Computed values

Calculations on an O atom (bonded to 1 In, 1 Ga and 1 Zn; 2.69 Å from the defect) at interstitial H (charge -1; as a hydroxyl; nearest metals Zn at 2.4 Å, Zn at 2.5 Å, Ga at 2.5 Å, Ga at 2.5 Å and In at 2.8 Å) in InGaZnO$_{4}$ with an amorphous structure with DFT-r2SCAN (remark: such values missed their lab check; a learned potential made the glass; metals trap two of the electrons, and in HSE06 such forms are almost never as stable as charge +1) yield a ¹⁷O quadrupolar coupling constant C_Q of 5.46 MHz and an electric-field-gradient (EFG) asymmetry η of 0.13.